[HSE03] Ti2HfCN2 (Imm2), on the lattice of Ti2NbCN2: theoretical band gap = 0.0 eV
[DFT-r2SCAN] Rh3Ag (Cmmm), on the lattice of Pd3Ag: mean distance to the nearest neighbour = 2.765 Å, mean distance from the Rh site to its 12 nearest neighbours = 2.795 Å